{"compound": "Hf-Nb-Pd compound HfNb₂Pd", "space_group": "#99", "method": "r2SCAN meta-GGA", "reflectance (450 nm) [%]": 56, "reflectance (550 nm) [%]": 62, "reflectance (633 nm) [%]": 65, "reflectance (650 nm) [%]": 64}
{"compound": "Y4Ni3MnO12", "space_group": "P-1", "method": "r2SCAN+U", "formation energy [eV/atom]": -2.69}